crystal & space group & system & method & remark & result & experiment \\
\hline
tetragonal Hg$_{4}$SeTe$_{4}$Zn & I$\bar{4}$m2 & - & AM05 & - & E$_{f}$ -0.23 eV per atom & - \\
Cs2IrF6 & P-3m1 & - & r2SCAN & - & total magnetic moment per atom 0.11 μ_B/atom & - \\
cubic CoMnRhSi & F$\bar{4}$3m & under biaxial strain of -3% in the (001) plane, other dimensions fixed & TM & - & total magnetic moment per atom 1.25 μ_B/atom & - \\
hexagonal gallium(III) selenide & P6$_{1}$ & under biaxial strain of +0.5% in the (10$\bar{1}$0) plane & HSE06 & - & calculated lowest direct band-gap energy E$_{dir}$ 1.937 eV; energy difference ΔE with respect to the unstrained lattice 0.341 meV/atom; mean in-plane stress σ$_{∥}$ (positive = tensile) 0.328 GPa & unstrained Ga2Se3 (α, sphalerite, F-43m): smallest direct gap = 2.1 eV \\
tetragonal NOZr$_{4}$ & I4$_{1}$md & -3% [001] uniaxial strain & PBEsol & - & cell volume per atom 15.4 Å3/atom & - \\
tetragonal CoMoSi & P4/nmm & - & r2SCAN-L & - & electronic density of states near the Fermi level (within about 0.2 eV) 0.620 states/eV per atom; ΔE relative to Pnma 70.93 meV/atom & - \\
MgAu2Ga & P63/mmc & +1.5% biaxial strain in the (11-20) plane & r2SCAN & - & calculated bandgap 0.00 eV & - \\
hexagonal Al$_{3}$Hf$_{3}$NiPt$_{2}$ & P$\bar{6}$2m & - & HSE06 & - & cell volume per atom 16.8 Å3/atom & - \\
trigonal CrCs$_{2}$H$_{6}$Li & P$\bar{3}$m1 & FM & HSE06 & - & total magnetic moment per atom 0.30 μ_B/atom & - \\
tetragonal AgGaHg$_{2}$Te$_{4}$ & I$\bar{4}$ & - & PBEsol & - & E$_{f}$ -0.18 eV per atom & - \\
orthorhombic MnPdPt$_{2}$Ru$_{8}$ & Amm2 & cell parameters taken from MnFe$_{8}$Pt$_{2}$Pd & PBEsol & - & calculated bandgap 0.00 eV & - \\
Ti2RhAl3 & Cmmm & - & r2SCAN & - & calculated density 5.106 g/cm³; avg. NN distance r$_{NN}$ 2.734 Å; unit-cell parameter a 3.841 Å; lattice constant b 12.05 Å; lattice constant c 3.928 Å; mean distance d$_{avg}$ of the 12 nearest atoms from the Rh site 2.752 Å & - \\
rhombohedral IrPd$_{3}$Y$_{2}$ & R$\bar{3}$m & P = 4 GPa & BEEF-vdW & - & electronic density of states near the Fermi level (within about 0.2 eV) 0.729 states/eV per atom & - \\
CrTaNbN3 & P3m1 & - & PET-OMat-S (machine-learned potential) & - & lowest ω$_{opt}$(Γ) (< 0 if imaginary) 86.42 cm^-1 & - \\
tetragonal BrCl$_{5}$Cs$_{2}$KMo & I4mm & - & r2SCAN & - & cell volume per atom 32.6 Å3/atom & - \\
tetragonal BaCoFeP$_{2}$ & I$\bar{4}$m2 & - & SevenNet-l3i5 (machine-learned potential) & - & cell volume per atom 18.0 Å3/atom & - \\
hexagonal MnNiSn & P6$_{3}$/mmc & - & r2SCAN & - & E$_{f}$ -0.18 eV per atom & - \\
orthorhombic C$_{26}$H$_{18}$N$_{4}$Ni & Cmc2$_{1}$ & P = 1 GPa & revPBE0 & doubtful: the k-mesh, or the interpolation on it, may be too coarse & calculated bandgap 2.70 eV & - \\
In5Sn3 & P4/mmm & - & PET-OMAD-S (machine-learned potential) & doubtful: it relaxed to a cell whose proportions differ from the given one's by over 8% & E$_{f}$ 0.00 eV per atom & - \\
monoclinic Ag$_{2}$CdS$_{2}$Se$_{2}$Si & C2 & +0.8% [010] uniaxial strain & r2SCAN & - & harmonic mean of the directional hole effective masses 1.030 m_0; energy difference ΔE with respect to the unstrained lattice 0.127 meV/atom; uniaxial stress (tension positive) 0.236 GPa & - \\
tetragonal Ni$_{4}$PdPt$_{3}$ & P4mm & - & HSE06 & - & calculated bandgap 0.00 eV & - \\
orthorhombic Al$_{5}$As$_{3}$PSb & Imm2 & Imm2 chemical order, 40% hetero-pairs & r2SCAN & - & calculated bandgap 1.37 eV & - \\
tetragonal NSc$_{2}$Te & P4/mmm & - & PET-OMAD-S (machine-learned potential) & - & elastic constant C$_{44}$ 39.80 GPa; ν$_{VRH}$ 0.255; longitudinal wave velocity of the polycrystalline aggregate 6.059 km s⁻¹; polycrystalline transverse sound velocity 3.477 km s⁻¹; Debye characteristic temperature from elastic data 435.1 K & - \\
tetragonal B$_{2}$CRh$_{2}$Y & I4/mmm & P = 20 GPa & r2SCAN & - & calculated bandgap 0.00 eV & - \\
rhombohedral HgSe$_{2}$Te$_{2}$Zn$_{3}$ & R3m & - & Stillinger-Weber (force field) & without LO-TO splitting & highest Γ-point phonon frequency 311 cm^-1 & - \\
Pd2CuSn4 & R-3m & +2% biaxial strain in the (11-20) plane & r2SCAN & - & cell volume per atom 21.1 Å3/atom & - \\
rhombohedral B$_{4}$In$_{3}$O$_{12}$Y & R32 & P = 16 GPa & r2SCAN & - & calculated lowest direct band-gap energy E$_{dir}$ 5.020 eV & - \\
tetragonal InPd$_{6}$V & P4/mmm & - & MACE-MPA-0 (machine-learned potential) & - & elastic constant C$_{44}$ 83.90 GPa; ν$_{VRH}$ 0.312; longitudinal wave velocity of the polycrystalline aggregate 4.787 km s⁻¹; polycrystalline transverse sound velocity 2.501 km s⁻¹; Debye characteristic temperature from elastic data 332.7 K & - \\
C14H14N4O6 & P-1 & -1.2% uniaxial strain along [010] & rVV10 & - & energy difference ΔE with respect to the unstrained lattice 0.060 meV/atom; uniaxial stress (tension positive) -0.174 GPa & - \\
orthorhombic AsHf$_{2}$KO$_{6}$ & Amm2 & - & r2SCAN & - & unit-cell parameter a 8.129 Å; lattice constant b 5.691 Å; lattice constant c 5.943 Å; calculated density 6.848 g/cm³; avg. NN distance r$_{NN}$ 2.043 Å; minimum distance from O to its nearest neighbors 1.765 Å & - \\
tetragonal C$_{2}$Ge$_{7}$Sn & I$\bar{4}$m2 & +1.5% [100] uniaxial strain, lateral dimensions fixed & PBEsol & doubtful & electronic density of states near the Fermi level (within about 0.2 eV) 0.174 states/eV per atom & - \\
monoclinic CK$_{2}$P$_{2}$ & C2/m & - & optB88-vdW & - & lowest ω$_{opt}$(Γ) (< 0 if imaginary) 20.39 cm^-1 & - \\